First-principles data

Hf5ZrRuS (P1) by r2SCAN → mean density of states in a window of roughly ±0.4 eV centred on EF 0.592 states/eV per atom, enthalpy of mixing ΔH_mix from the P-1 end members Zr6RuS and Hf6RuS 9.407 meV per atom
CaCdMg2SeTe3 (Immm, No. 71) by HSE06 (remark: doubtful) → orientationally averaged effective hole mass (harmonic average) 0.915 m₀
As2SbSn (R3m, No. 160), substitutional Pb on the Sb site (PbSb), 1/7 substitution by MACE-MPA-0 (machine-learned potential) (remark: doubtful: it includes the strain energy of another functional's geometry) → substitution energy 0.09 eV
Zn5S2SeTe2 (R3m), (11-20) surface, 8.1 Å film by N12 → E_vac − E_CBM 3.27 eV
Mg2Zn3S4Se (Cm) by PBEsol → CBM effective mass 0.19 m₀
HfGe2Si3N8 (C2/m), In substituting for Si (6-fold site), 1 in 6 by r2SCAN → substitution energy 4.34 eV
CsGaBiH (cesium gallium bismuth hydride) (P3m1, No. 156), (11-20) facet, 11.3 Å slab by LDA (remark: doubtful: it includes the strain energy of another functional's geometry) → surface energy σ 0.43 J m⁻²
Ca3Pt4Si2 (C2/m), (010) surface, 6.4 Å film by HSE06 → work function 3.19 eV
Mg-Sc-Ir-Ga compound MgScIr2Ga2, (11-20) thin film, ≈9-Å-thick layer by HSE06 (remark: doubtful) → mean density of states in a window of roughly ±0.2 eV centred on EF 0.335 states/eV per atom
In5AsSb4 (C2/m), neutral Sb vacancy (site 2 of 2), 30-atom cell by SOGGA → mean density of states in a window of roughly ±0.4 eV centred on EF 0.518 states/eV per atom
AlAs2B4PSb2 (Imm2, No. 44) by SCAN (remark: doubtful: it includes the strain energy of another functional's geometry) → enthalpy of mixing ΔH_mix from the Imm2 end members B4AlP3As2 and B4AlSb3As2 3.293 meV per atom
SbSc4Te3 (Cmmm, No. 65) by LDA → mean density of states in a window of roughly ±0.4 eV centred on EF 0.709 states/eV per atom
Si2Te, neutral Si vacancy (VSi) (next to 4 Si) in a sheet, 24-atom host supercell, Si-rich regime by PBEsol → defect formation energy 1.92 eV
Sn2WMoS8 (tin tungsten molybdenum sulfide) (P3m1, No. 156), neutral Sn vacancy (VSn) (site 1 of 2), 36 atoms per supercell, pure elements as reference by SevenNet-0+D3(BJ) (machine-learned potential) → defect formation energy 3.76 eV
Pd-Au-Sn compound Pd2Au3Sn2 (C2/m, No. 12), (010) facet, 5.2 Å slab by v2-sregTM → work function 4.66 eV
Ta-Mo compound Ta5Mo (P-3m1, No. 164), (10-10) facet, 8.0 Å slab by PBEsol → surface energy σ 3.11 J m⁻²
RbMgSb (rubidium magnesium antimonide) (P4/nmm, No. 129), (100) facet, 7.3 Å slab by r2SCAN+D3(BJ) → calculated Eg (direct) 1.143 eV
Ga-Al compound GaAl5 (P-3m1, No. 164), substitutional In on the Ga site (InGa), 1/4 substitution by MS-PBEl → substitution energy 0.53 eV
Sb2Se2Te (R3m) by HSE06+D3(BJ) → calculated largest gap near EF 0.510 eV, calculated occupied-unoccupied gap 0.510 eV
ReO3-type CaF6Zr(001) surface, 8.5 Å slab by LDA → surface energy σ 0.39 J m⁻²
Ba2Mn3As2O2 (I4/mmm), (100) surface, 3.9 Å film by HSE06 (remark: not the ground state) → net spin moment 1.54 μB/atom
Fe2TlSnO6 (R3), Ru substituting for Fe (site 2 of 2), 1 in 8 by PBEsol → mean density of states in a window of roughly ±0.4 eV centred on EF 0.516 states/eV per atom, spin polarisation near the Fermi level -1.52 %, net magnetic moment of the simulation cell (spin only) 3.518 μB, largest on-site spin moment 3.554 μB
Nb-Ru-In compound Nb6RuIn (Pm-3, No. 200), neutral Ru vacancy (VRu), 32-atom host supercell by MS-B86bl → mean density of states in a window of roughly ±0.4 eV centred on EF 0.903 states/eV per atom
TeSe2 (C2) by r2SCANh → calculated largest gap near EF 1.228 eV, calculated occupied-unoccupied gap 1.228 eV